Within MACE-MPA-0 (machine-learned potential), TiNbSi₄ [#38] ((001) in-plane biaxial strain of -3%) is found to have an energy relative to the unstrained cell of 31.09 meV/atom and a mean in-plane stress, positive in tension of -11.76 GPa.
LiFeHfO₄ [#119] was studied in r2SCAN meta-GGA, where its largest spin moment on one atom equals 4.011 μB.
Within LAK, Ag₅CuSn₂ [#25] (remark: doubtful: it includes the strain energy of another functional's geometry) is found to have a formation energy of 0.1 eV/atom.
Ge₇Si₅ [#146] was studied in DFT-LDA (remark: doubtful: it includes the strain energy of another functional's geometry), where its formation energy equals 0.0 eV/atom.
W₂Mo₂Se₃Te₅ [#156] (+2% uniaxial deformation along [0001]) was studied in DFT-LDA (remark: doubtful), where its mean electron effective mass equals 0.46 m_e.
Within PBE+D3(BJ), HfSnCl₈ [#3] (remark: doubtful) is found to have a hole mass (harmonic mean over directions) of 2.521 m_e.
Within PBEsol0, CaSO4 [F-43m] (at 2 GPa) is found to have a calculated smallest direct gap of 7.610 eV.
AuAl₂Bi₂ [#15] (+0.5% uniaxial deformation along [001]) was studied in DFT (PBEsol), where its volume equals 23 Å³/atom.